Calculated properties

r2SCAN+rVV10 predicts that C12H16N4O6S in P21 has a N 2p electron count per atom (filled states) of 3.3, a VBM-referenced center of mass of the occupied N 2p partial DOS of -4.79 eV, a S 3p electron count per atom (filled states) of 3.9 and a VBM-referenced center of mass of the occupied S 3p partial DOS of -3.07 eV.

r²SCAN predicts that La3FeAg in C2/m has an Ag 4d electron count per atom (filled states) of 9.7 and an occupied Ag 4d band center relative to the Fermi level of -5.20 eV.

r²SCAN predicts that Ba2Y(BO3)2Cl in P2_1/m has a Ba 5p electron count per atom (filled states) of 5.9, a VBM-referenced center of mass of the occupied Ba 5p partial DOS of -10.82 eV, an Y 4d electron count per atom (filled states) of 1.2, a VBM-referenced center of mass of the occupied Y 4d partial DOS of -3.23 eV, a B 2p electron count per atom (filled states) of 1.1 and a VBM-referenced center of mass of the occupied B 2p partial DOS of -4.04 eV.

r2SCAN+rVV10 predicts that C10H12Cl2N4O2Zn in P-1 has a Zn 3d electron count per atom (filled states) of 10, a VBM-referenced center of mass of the occupied Zn 3d partial DOS of -4.80 eV, a C 2p electron count per atom (filled states) of 2.6, a VBM-referenced center of mass of the occupied C 2p partial DOS of -4.75 eV, an O 2p electron count per atom (filled states) of 4.4 and a VBM-referenced center of mass of the occupied O 2p partial DOS of -4.29 eV.

r²SCAN predicts that Pt8Cu2Al in C2/m has a Pt 5d electron count per atom (filled states) of 9.0, an occupied Pt 5d band center relative to the Fermi level of -3.47 eV, a Cu 3d electron count per atom (filled states) of 9.7, an occupied Cu 3d band center relative to the Fermi level of -2.38 eV, an Al 3p electron count per atom (filled states) of 2.2 and an occupied Al 3p band center relative to the Fermi level of -5.05 eV.

r²SCAN predicts that Li2UPd5 in I4/mmm has a U 6d electron count per atom (filled states) of 2.8, an occupied U 6d band center relative to the Fermi level of -3.71 eV, a U 5f electron count per atom (filled states) of 2.9, an occupied U 5f band center relative to the Fermi level of -1.39 eV, a Pd 4d electron count per atom (filled states) of 9.3 and an occupied Pd 4d band center relative to the Fermi level of -3.40 eV.

r2SCAN+rVV10 gives InCl4 in C2/m an In 5s electron count per atom (filled states) of 0.8, a VBM-referenced center of mass of the occupied In 5s partial DOS of -6.39 eV, an In 5p electron count per atom (filled states) of 1.4, a Cl 3p electron count per atom (filled states) of 5.3 and a VBM-referenced center of mass of the occupied Cl 3p partial DOS of -2.10 eV.

r²SCAN gives TiNb4B6 in Cmmm a Ti 3d electron count per atom (filled states) of 2.8, an occupied Ti 3d band center relative to the Fermi level of -3.06 eV, a Nb 4d electron count per atom (filled states) of 4.1, an occupied Nb 4d band center relative to the Fermi level of -3.14 eV, a B 2p electron count per atom (filled states) of 2.5 and an occupied B 2p band center relative to the Fermi level of -4.65 eV.